{"formula": "monoclinic K2RbSc3S6", "sg": "Cm, No. 8", "xc": "r2SCAN", "formation energy [eV per atom]": -2.03}
{"formula": "rhombohedral V3Mo2", "sg": "R-3m, No. 166", "case": "P = 3 GPa", "xc": "PBEsol", "volume [Å³ per atom]": 13.6}
{"formula": "tetragonal Ga2S3 (gallium(III) sulfide)", "sg": "I4_1md, No. 109", "xc": "r2SCAN", "lowest optical phonon at the zone centre (negative if imaginary) [cm⁻¹]": 72.56}
{"formula": "Tl2CdPbBr6", "sg": "R3", "xc": "BLYP", "electron effective mass [electron masses]": 0.44}
{"formula": "tetragonal Be2SnGeAs4", "sg": "I-4, No. 82", "case": "(001)-plane biaxial strain: -1%", "xc": "PET-OMat-S (machine-learned potential)", "remark": "without LO-TO splitting", "highest zone-center phonon [cm⁻¹]": 538}
{"formula": "trigonal ScInGaN3", "sg": "P3m1, No. 156", "xc": "WC", "formation energy [eV per atom]": -0.64}
{"formula": "Sc3N2", "sg": "C2/m", "xc": "PET-OMat-S (machine-learned potential)", "volume [Å³ per atom]": 14.3}
{"formula": "Sb2GaN2As", "sg": "P3m1", "xc": "r2SCAN", "formation energy [eV per atom]": 0.39}
{"formula": "K2CdSiS3Te", "sg": "Cm", "case": "on the lattice of Ag2CdSiS3Te", "xc": "HSE06", "lowest optical phonon at the zone centre (negative if imaginary) [cm⁻¹]": -31.22}
{"formula": "monoclinic B4N2AsP", "sg": "Pm, No. 6", "xc": "SevenNet-0 (machine-learned potential)", "remark": "doubtful: it relaxed to a cell whose proportions differ from the given one's by over 8%; without LO-TO splitting", "highest zone-center phonon [cm⁻¹]": 1064}
{"formula": "trigonal Cd2ZnF6", "sg": "P-3m1, No. 164", "xc": "PET-MAD-S 1.6 (machine-learned potential)", "elastic constant C44 [GPa]": 31.70, "Poisson's ratio (Hill average)": 0.394, "longitudinal speed of sound in a polycrystal [km/s]": 4.848, "transverse speed of sound in a polycrystal [km/s]": 2.031, "elastic Debye temperature [K]": 303.5}
{"formula": "HfInN2", "sg": "P4/mmm", "xc": "LDA", "density of states within about 0.4 eV of the Fermi level [states/eV per atom]": 0.264, "energy of mixing from HfN and InN in the Fm-3m structure [meV/atom]": 211.9}
{"formula": "tetragonal GeSi2", "sg": "I-4m2, No. 119", "xc": "PBEsol", "bulk modulus [GPa]": 86}
{"formula": "trigonal NbReS3Se", "sg": "P3m1, No. 156", "xc": "r2SCAN+rVV10", "density of states within about 0.2 eV of the Fermi level [states/eV per atom]": 0.696}
{"formula": "cubic TiMnRhGe", "sg": "F-43m, No. 216", "xc": "LAK", "hole mass (harmonic mean over directions) [m_e]": 0.376}
{"formula": "cubic Rh3In", "sg": "Pm-3m, No. 221", "case": "at the lattice parameters of Pt3In", "xc": "PBEsol", "lowest optical phonon at the zone centre (negative if imaginary) [cm⁻¹]": 96.92, "electron-phonon coupling constant λ": 0.732, "electrons' mean free path at 300 K [nm]": 2.612}
{"formula": "hexagonal Mg2ZnAl", "sg": "P6_3/mmc, No. 194", "xc": "r2SCAN+SOC", "remark": "doubtful: it includes the strain energy of another functional's geometry", "formation energy [eV per atom]": 0.04}
{"formula": "SrMgZn2Al2", "sg": "P-3m1", "xc": "PBEsol", "phonon-limited resistivity at 300 K [μΩ cm]": 20.1}
{"formula": "tetragonal Zn2SnGeAs4", "sg": "I-4, No. 82", "xc": "LDA", "formation energy [eV per atom]": -0.13}
{"formula": "ilmenite magnesium metastannate", "xc": "rigid-ion Morse (force field)", "remark": "without LO-TO splitting", "highest zone-center phonon [cm⁻¹]": 751}
{"formula": "fluorite calcium fluoride", "case": "uniaxial strain ∥ [110]: +1.5%", "xc": "r2SCAN", "energy relative to the unstrained cell [meV/atom]": 0.953, "uniaxial stress, positive in tension [GPa]": 1.516}
{"formula": "rhombohedral KAlS2", "sg": "R-3m, No. 166", "xc": "WC", "volume [Å³ per atom]": 20.5}
{"formula": "tetragonal Ba4CaSc3Sb4", "sg": "I-42m, No. 121", "xc": "PET-OMat-S (machine-learned potential)", "bulk modulus [GPa]": 27}
{"formula": "orthorhombic HfTi2O", "sg": "Cmmm, No. 65", "xc": "PBEsol", "bulk modulus [GPa]": 163}